Calculated properties

With revPBE+D3, we obtain for Sr3Ga3TaSi2O14 (P321) (remark: of the electrons alone, at long wavelengths) a refractive index of 1.85 and a birefringence of 0.0707. With SCAN, we obtain for Nb2CAs MAX phase (No. 194) a volume of 14.3 Å³ per atom. Calculations on Ca3Fe2Si3O12 (No. 230) with BEEF-vdW yield an elastic constant C33 of 237 GPa, an elastic constant C44 of 71.3 GPa and an elastic constant C66 of 71.3 GPa. As measured, it has a C44 of 85 GPa (andradite, garnet, single crystal, 298 K, 96 mol% andradite). Calculations on monoclinic CuF2 (P21/c) with MS2 (remark: in its own antiferromagnetic order) yield a net moment of 0.00 μB per atom. Calculations on spinel CdSc2S4 with DFT (r2SCAN) yield a volume of 22.3 Å³ per atom. With G0W0 and the Wannier-Mott model, for the lowest exciton, which may be dark or indirect, we obtain for ZrSe3 (P21/m) (on the r2SCAN+rVV10 structure) (remark: estimated for the indirect exciton, with the direct one at 1.50 eV, and with the binding by the Wannier–Mott model) a calculated optical gap of 1.24 eV. When it is measured, the optical gap is 1.25 eV (ZrSe3 type). Calculations on AsI3 (No. 148) with r2SCAN0 yield a calculated band gap of 3.87 eV. In the lab, it shows a band gap of 2.54 eV (single crystal, linear extrapolation to 0 K). Calculations on bcc V with MS2 yield a net moment of 0.00 μB per atom.